tetragonal AgAlGeSe4 [I-4, #82] by r2SCAN+rVV10 => volume 25 Å³/atom
tetragonal Nb54B [P4/mmm, #123], non-spin-polarized by r2SCAN => volume 18 Å³/atom